Simulation summary

- Ba3HfZr2O9 [#65], -1.5% biaxial strain in the (001) plane: PBEsol atomic volume 14.3 Å^3/atom